Calculated properties

DFT (LDA) predicts that Zn2SiO4-II has a computed band-gap energy of 2.72 eV. Experimentally, Zn2SiO4 (willemite, R-3) has a band gap of 5.4 eV. DFT-PBEsol gives Mn2B2Si (#65) (-2.4% equibiaxial strain in (001), other strain components zero) a computed band-gap energy of 0.00 eV. DFT-HSE06 predicts that B6Sb5P (#157) (shear strain of +3% between the [11-20] and [0001] directions) has a computed band-gap energy of 1.32 eV. DSH gives ZnSiN2 (#160) a computed band-gap energy of 2.28 eV. DD-r²SCANH predicts that TlCsTeSe4 (#8) has a computed band-gap energy of 1.70 eV. revM06 predicts that Mg3BN3 (#194) ((0001)-plane biaxial strain: -2%) has a computed band-gap energy of 4.57 eV. DFT-HSE06 predicts that ordered Si0.5Sn0.25Ge0.25 (#9) (uniaxial strain ε = +1% along [001]) has a computed band-gap energy of 0.97 eV. GW (G0W0 from HSE06) predicts that Pb3SnTe4 (C2/m) has a computed band-gap energy of 0.79 eV. DFT-r2SCAN gives TaMoW2 (P2/m) a computed band-gap energy of 0.00 eV. MN12-SX gives LiRb5SOTe (#99) a computed band-gap energy of 1.32 eV. HISS+SOC predicts that CuIrRu (#129) has a computed band-gap energy of 0.00 eV. DFT-r2SCAN predicts that ordered Mg0.5Cd0.25Zn0.25O (#115) (uniaxial strain ε = +1% along [001]) has a computed band-gap energy of 1.82 eV.